LDA gives SrCdCu4O6 (space group Pmm2, #25) a density of states within about 0.4 eV of the Fermi energy of 0.302 states/eV per atom. r²SCAN predicts that MnBBiO (space group Pmc21, #26) has a density of states within about 0.4 eV of the Fermi energy of 0.293 states/eV per atom and a largest local magnetic moment (spin contribution) of 3.871 μ_B. MS-PBEl predicts that La6YSe8 (space group Fm-3m, #225) has a density of states within about 0.4 eV of the Fermi energy of 0.485 states/eV per atom. PBEsol predicts that Fe7Pt2Co5 (space group P4/mmm, #123) (at p = 12 GPa) has a density of states within about 0.4 eV of the Fermi energy of 0.867 states/eV per atom, a spin polarisation near the Fermi level of -45.62 % and a largest local magnetic moment (spin contribution) of 2.671 μ_B.